According to LDA, a sheet of NiPS4 has a lattice parameter a of 6.983 angstrom, a lattice parameter b of 10.48 angstrom, an average nearest-neighbor distance ⟨d_NN⟩ of 2.072 angstrom and a distance between the outermost atomic planes of 3.350 angstrom.